Simulation summary

Zn5Au6 (Immm)
functional: r²SCAN
calculated band gap Eg: 0.00 eV